Simulation summary

1. CuSc$_{0.5}$Al$_{0.5}$O$_{2}$ in P6$_{3}$/mmc, random alloy: HSE theoretical E$_{g}$ (with SOC) 3.56 eV, theoretical direct band gap 3.79 eV, theoretical band-gap bowing 0.80 eV